Calculations on PbS4Sb2 [R-3m, rhombohedral] with r²SCAN, of the electrons alone, at long wavelengths yield a refractive index of 3.696 and a birefringence of 1.129.
With hybrid DFT (HSE06), we obtain for As9Cu2In3Si6 [P1, triclinic] a net magnetic moment of 0.00 μB/atom.
With DFT (r2SCAN), we obtain for antiperovskite Mg3NSb a net magnetic moment of 0.00 μB/atom.
Calculations on MgRuSc2 [P4/mmm, tetragonal] with phonons alone in r²SCAN, at 300 K yield a mean free path of electrons at 300 K in r2SCAN of 14.3 nm.